formula	case	theory	remark	ground-state Bader charge of C [e]	q_Bader(C) with the core hole (hole charge included) [e]	screening electrons gained by the adsorbate with the core hole (Bader count, which overstates charge transfer)	max–min spread in initial-state C 1s chemical shifts among like atoms [eV]
monoclinic HfO2 with a fluorinated (001) face carrying bridging fluorine at an areal density of 7.6 nm⁻²	C atom (bonded to H, 2 C and Hf; one of 5 alike) of intact adsorbed HfCp(NMe2)3, 0.95 nm⁻² coverage	r2SCAN on r2SCAN+rVV10 geometries	one of several forms of this termination; the surface is metastable, as it has a lower form	-0.19	-1.30	0.15	0.15